Within HSE06 on r2SCAN+rVV10 geometries, a free-standing HfO2 slab (parent phase: monoclinic P21/c, orientation: (-111), cation layers: 2) (exchange of one O for 2 F on both faces, 4 per face per 44 Å² cell) (remark: not checked against measurements; it may have no barrier to the lower form; only metastable; the k-mesh can miss a band edge) is found to have an electron affinity (from the bulk band edge, mean of both faces) of 5.34 eV.
Within HSE06 on r2SCAN+rVV10 geometries, a free-standing ZrO2 slab (parent phase: monoclinic P21/c, orientation: (100), cation layers: 6) (NH3 adsorbed on both faces, 2 per 28 Å² on each) (remark: not checked against measurements; the lowest empty level may be a vacuum state; sensitive to the arrangement of H; the k-mesh can miss a band edge) is found to have an electron affinity (mean of both faces) of 0.58 eV and a computed band gap (counting any surface states) of 4.62 eV.
a free-standing (010) slab of polar orthorhombic (Pca21) Hf0.5Zr0.5O2 with 4 cation layers (polar axis [001], Hf planes alternating with Zr planes, O → 2 F substitution at a coverage of 2 per 27 Å² on each surface) was studied in r2SCAN+rVV10 (remark: not checked against measurements; it may have no barrier to the lower form; only metastable; the k-mesh can miss a band edge), where its electron affinity (from the bulk band edge, face with the higher vacuum level) equals 5.39 eV and its electron affinity (from the bulk band edge, face with the lower vacuum level) equals 3.29 eV.